(11-20) AuAgCuIn surface (space group P3m1, trigonal), 8.9 Å film by SOGGA => E_vac − EF 4.30 eV
(110) MgHf4Zn5 surface (space group P4/mmm, tetragonal), 6.9 Å film by r2SCAN meta-GGA => E_vac − EF 4.18 eV
(0001) V2Mo2Al3 surface (space group R-3m, rhombohedral), 6.1 Å film by PBEsol+SOC => E_vac − EF 4.36 eV
Ba3Sr, (001) thin film, about 14 Å thick ({110} on the underlying cubic axes), with La for the outermost Ba by r2SCAN meta-GGA => E_vac − EF 2.72 eV
Mg3Y3Rh2Zn (space group P-62m), (10-10) surface, 6.4 Å film by DFT (PBEsol) => E_vac − EF 3.23 eV
(11-20) Sc4Pt2AgZn surface (space group R-3m, rhombohedral), 4.7 Å film by DFT (PBEsol) => E_vac − EF 3.60 eV
(10-10) Pd2Au3CuSn6 surface (space group P-3m1, trigonal), 10.9 Å film by r²SCAN+SOC => E_vac − EF 4.40 eV
(11-20) Ca4Mg3 surface (space group R-3, rhombohedral), 14.9 Å film by HSE06 hybrid DFT => E_vac − EF 2.85 eV
(11-20) NiCu2Al surface (space group R3m, rhombohedral), 3.9 Å film by DFT (PBEsol) => E_vac − EF 4.51 eV
InSb2Se, Se_In^0 in a sheet, 36-atom cell by BLYP (remark: doubtful) => E_vac − EF 5.10 eV
(110) VRuIrGa surface (space group F-43m, cubic), 6.4 Å film by BEEF-vdW => E_vac − EF 4.89 eV
IrIn5 (space group I4/mcm), (100) surface, 7.1 Å film by DFT (PBEsol) => E_vac − EF 4.06 eV
(010) TiTe surface (space group Pnma, orthorhombic), 11.0 Å film by HSE06 hybrid DFT => E_vac − EF 4.06 eV
TaMn (space group Pm-3m), (110) surface, 10.7 Å film by DFT-LDA => E_vac − EF 4.89 eV
(100) ScSeS surface (space group P21, monoclinic), 11.0 Å film by r²SCAN+D3(BJ)-ATM (remark: doubtful: the cell's symmetry or starting geometry may have kept it from a lower structure) => E_vac − EF 4.43 eV
(110) Hf2Ru surface (space group P4/mmm, tetragonal), 4.5 Å film by r2SCAN meta-GGA => E_vac − EF 3.89 eV
(110) VCo4Al5 surface (space group P4/mmm, tetragonal), 7.9 Å film by r²SCAN+rVV10 => E_vac − EF 4.82 eV
(110) Zr5Ti4Ir4 surface (space group I4/m, tetragonal), 7.5 Å film by r2SCAN meta-GGA => E_vac − EF 3.42 eV
(110) LaYAgZn surface (space group F-43m, cubic), 15.5 Å film by HSEsol => E_vac − EF 3.24 eV
(110) NbRhAl2 surface (space group P4/mmm, tetragonal), 10.4 Å film by HSE06 hybrid DFT => E_vac − EF 4.35 eV
(100) ZrPt2Si2 surface (space group P4/nmm, tetragonal), 7.8 Å film by r²SCAN+SOC => E_vac − EF 4.51 eV
(101) Ta4NbW5 surface (space group P4/mmm, tetragonal), 9.4 Å film by r2SCAN meta-GGA => E_vac − EF 3.96 eV
Sc6Zr2Ag, (10-10) thin film, about 15 Å thick (on the ordered crystal's own axes), with Lu for the outermost Sc by r2SCAN meta-GGA => E_vac − EF 3.59 eV
(11-20) SrMgAuAg surface (space group R3m, rhombohedral), 11.7 Å film by HSE06 hybrid DFT => E_vac − EF 3.39 eV
(110) Ti5Co4Cu surface (space group P4/mmm, tetragonal), 4.1 Å film by DFT (PBEsol) => E_vac − EF 4.12 eV
(001) Pd2InSb surface (space group P21/c, monoclinic), 9.2 Å film by DFT (PBEsol) => E_vac − EF 4.44 eV
(101) La5Ga4Al surface (space group P4/mmm, tetragonal), 7.3 Å film by r²SCAN+SOC => E_vac − EF 3.29 eV
Co2AlSi, (110) thin film, about 8 Å thick (on the ordered crystal's own axes), with Zn for the outermost Al by HISS (remark: doubtful) => E_vac − EF 4.83 eV
Bi3Sb2Te2 (space group C2/m), (110) surface, 8.5 Å film by r2SCAN meta-GGA => E_vac − EF 4.68 eV
(001) ZrAgAl surface (space group Cmcm, orthorhombic), 10.8 Å film by HISS => E_vac − EF 3.87 eV
(001) rutile-type PdF2 surface (space group P42/mnm, tetragonal), 3.5 Å film by DFT (PBEsol) => E_vac − EF 5.47 eV
AuBiAs (space group P213), (001) surface, 9.8 Å film by BEEF-vdW => E_vac − EF 4.44 eV